First-principles data

Q: What does r²SCAN+rVV10 give for La2 Pb1 S4 (I-42d, no. 122)?
A: The atomic volume is 24.1 Å³/atom.

Task: estimate the Boltzmann equation in r²SCAN, with O's mass set to 1 result for RuTa2O7F (Cmmm) (temperature: 300, mass of: O, mass: 1.0) (remark: without scattering by spins).
Answer: average lattice thermal conductivity at room temperature (BTE, r2SCAN) with the atomic mass of one element changed 45.30 W/(m·K), maximum directional κL at room temperature from the r2SCAN phonon Boltzmann transport equation with one element's mass modified 64.70 W/(m·K), lowest directional κL at room temperature (r2SCAN, phonon BTE, mass of one element altered) 33.25 W/(m·K), κL,max/κL,min at room temperature (r²SCAN, BTE, mass of one element modified) 1.95, κ_lat (avg., isotopically pure, 300 K, r2SCAN-BTE, mass of one element modified) 47.26 W/(m·K) and lattice thermal conductivity along the a axis at room temperature from the Boltzmann transport equation in r2SCAN with the atomic mass of one element changed 33.25 W/(m·K)

Q: What does Boltzmann equation in r²SCAN+rVV10 give for Ba3 Hf2 O7 (I4/mmm, no. 139)?
A: The wave-like tunneling fraction of the lattice thermal conductivity at room temperature from the Boltzmann transport equation with r2SCAN is 9.34 %, the anisotropy factor κ_lat(max)/κ_lat(min) at room temperature from the BTE with the r2SCAN meta-GGA is 1.89, the κ_lat along the lowest-conductivity axis (T = 300 K, BTE, r²SCAN) is 2.75 W/(m·K), the r2SCAN Boltzmann-equation mean phonon linewidth relative to frequency at room temperature is 2.72 % and the direction-averaged lattice thermal conductivity κL at room temperature from dispersion-corrected r2SCAN is 4.4 W/(m·K).

Q: What does r²SCAN+rVV10 give for Ag2 Ge1 Sr1 Te4 (I222, no. 23)?
A: The shear modulus is 13 GPa and the elastic modulus is 34 GPa.

Task: estimate the r²SCAN result for Mn8Rh (I4/mmm).
Answer: atomic volume 14.2 Å³/atom

Q: What does r²SCAN give for the (111) surface of Ta2Co (I4/mcm) (no spin)?
A: The surface energy σ is 3.03 J m-2.

Task: estimate the r²SCAN result for shandite Rh3Sn2S2 (R-3m) (no spin).
Answer: density 8.13 g/cm3, cohesive energy Ec 4.63 eV per atom and Fermi-level density of states 0.774 per eV per atom
In experiments on Rh3Sn2S2 (trigonal, R-3m), the density is 8.243 g/cm³ (X-ray density).

Task: estimate the Meep, on r²SCAN result for Ge1 Ni1 Y2 (P2_1/m, no. 11).
Answer: dense L/S contrast of the mask 94.1 % and mask's best-focus shift between two pitches 8.5 nm

Q: What does r²SCAN, harmonic give for Ni2 P3 Ti4 (Amm2, no. 38)?
A: The min ω_opt(Γ) (r2SCAN, < 0 if imaginary) is 161 cm⁻¹, the highest optical phonon frequency at the Gamma point calculated with r2SCAN without LO/TO splitting is 435 cm⁻¹, the lowest r2SCAN vibrational frequency among modes that double the unit cell (negative for an imaginary mode) is 108 cm⁻¹, the phonon ω_min (r2SCAN, negative if imaginary, else 0) is 0 cm⁻¹, the maximum phonon wavenumber at the r2SCAN level is 457 cm⁻¹ and the r2SCAN phonon frequency averaged over all modes is 261 cm⁻¹.

Task: estimate the isotropic Eliashberg theory in r²SCAN result for La3 N6 Ti2 (I4/mmm, no. 139).
Answer: isotropic Eliashberg Tc 0.0 K

Q: What does GGA-PBEsol give for Ga4 Ni3 Rh1 (R3, no. 146)?
A: The atomic volume is 12.7 Å³/atom.

Task: estimate the r²SCAN+rVV10 result for Bi2 In2 Se5 (P-3m1, no. 164) (remark: with spin-orbit coupling).
Answer: energy above the convex hull of competing phases 64 meV per atom

Q: What does phonons at Γ and the response to a field (r²SCAN+rVV10) give for Bi1 Sc1 Te3 (P2/m, no. 10) (temperature: 600, bands: hse06, carriers: electrons, doping: 19)?
A: The static permittivity entered in the AMSET transport calculation is 25.3 and the effective energy of the polar optical phonons is 18 meV.

Q: What does r²SCAN give for Eu3 N4 O9 Si6 (P3, no. 143)?
A: The formation enthalpy is -2.59 eV per atom.

Task: estimate the r²SCAN+rVV10 result for Hf2 Ni3 (I4/mmm, no. 139) (remark: the magnetic order is undecided).
Answer: magnetic moment 0.00 μB per atom

Task: estimate the HSE06 result for Sn3WO6 (C2/c).
Answer: calculated energy gap 2.66 eV

Q: What does HSE06 give for As1 F4 Hg1 (P-1, no. 2)?
A: The calculated min. direct gap is 4.80 eV and the calculated band gap in the presence of spin-orbit coupling is 4.74 eV.

Q: What does r²SCAN give for Ge1 Ir1 Ti1 (Pnma, no. 62)?
A: The shear modulus is 82 GPa and the elastic modulus is 217 GPa.

Task: estimate the r²SCAN's bands fitted to HSE06's (with spin-orbit coupling) result for Al2 Cu2 Se3 Te1 (C2, no. 5).
Answer: band gap used in the calculation (HSE06 with spin-orbit coupling) 2.01 eV

Task: estimate the r²SCAN result for Al2 Ge1 Mn3 (C2/m, no. 12).
Answer: atomic volume 13.9 Å³/atom

Task: estimate the r²SCAN result for Mg2C (Fm-3m).
Answer: density 2.53 g/cm3, energy above the convex hull of competing phases 161 meV per atom and cohesive energy Ec 3.52 eV per atom
As measured, it has a density of 2.503 g/cm³ (cubic).

Q: What does r²SCAN+rVV10 give for the (100) face of Be4 Cd1 Te5 (I-4m2, no. 119)?
A: The surface energy σ is 0.49 J m-2.

Task: estimate the r²SCAN result for La3Mn4Sn4 (Immm).
Answer: intermediate-to-maximum principal plasma frequency ratio 0.86, solar absorptance αs (flat surface) 49 %, visible light transmittance of a film 200 nm thick 0.00 %, negative of the ratio of the real to the imaginary part of the permittivity at 555 nm 0.00, reflectance R at λ = 555 nm 50 % and absolute reflectance anisotropy between polarizations at 555 nm 4 points

Q: What does ensemble Monte Carlo (on r²SCAN's valleys corrected by HSE06) give for ZnIn2SnP4 (I-4) (bands: hse06, direction: fastest, kelvin: 300, field: 100, length: 50)?
A: The MC-simulated electron mobility μn along the applied field is 4200 cm² V⁻¹ s⁻¹.

Task: estimate the Boltzmann equation in r²SCAN+U result for Ba1 Ho2 Ni1 O5 (Immm, no. 71).
Answer: off-diagonal share of the phonon thermal conductivity at room temperature in an r2SCAN+U BTE calculation 12.80 % and mean relative phonon linewidth at room temperature (BTE, r2SCAN+U) 4.47 %

Task: estimate the GGA-PBEsol result for the (121) face of Ta4 W1 (I4/m, no. 87).
Answer: WF 4.82 eV

Task: estimate the HSE06 result for Al1 Ca1 O5 Ta1 (C2/c, no. 15).
Answer: magnetic moment 0.00 μB per atom

Task: estimate the r²SCAN+rVV10 result for the (11-20) face of Sb1 Te2 (P-3m1, no. 164) (remark: perhaps lowered by a distortion).
Answer: surface energy σ 0.29 J m-2

Task: estimate the GGA-PBEsol result for Ga1 N1 V3 (Cmcm, no. 63).
Answer: formation enthalpy -0.79 eV per atom

Q: What does r²SCAN give for Nd2ZnSi3 (P6/mmm)?
A: The intermediate-to-maximum principal plasma frequency ratio is 1, the solar absorptance αs (flat surface) is 43 %, the visible light transmittance of a film 10 nm thick is 25 %, the negative of the ratio of the real to the imaginary part of the permittivity at 300 nm is 0.147, the reflectance R at λ = 300 nm is 47 % and the absolute reflectance anisotropy between polarizations at 300 nm is 19 points.

Q: What does vdW-DF-cx give for Ge1 In1 Se1 (R-3m, no. 166)?
A: The E_exfol is 17.6 meV/Å².

Q: What does r²SCAN+U give for KCaV2F9 (C2221)?
A: The density is 3.25 g/cm3 and the energy above the convex hull of competing phases is 10 meV per atom.